crystal & symmetry & system & method & remark & result \\
\hline
Mn3Fe4 & C2/m & (110) surface, 7.6 Å film & HSE06 & - & calculated E_g 0.00 eV \\
HfAl & - & thin film exposing the (110) face, roughly 12 Å in thickness, outermost Hf sites occupied by Ti & rev-vdW-DF2 & - & work function φ 3.71 eV \\
Pb2FeNbO6 & #38 & neutral O interstitial (O_i), 30 atoms per supercell & HSE06 & not the ground state; doubtful: the run may have ended in a false, metastable or unconverged electronic or spin state & DOS within ~0.4 eV of E_F 0.180 states/eV per atom; spin polarization near the Fermi level 21.23 %; M_tot per cell 13.44 Bohr magnetons; highest spin magnetic moment among all atomic sites 3.861 Bohr magnetons \\
TiRu6Al5 & #65 & (010) surface plane, t_film = 19.0 Å & HISS & - & calculated E_g 0.00 eV \\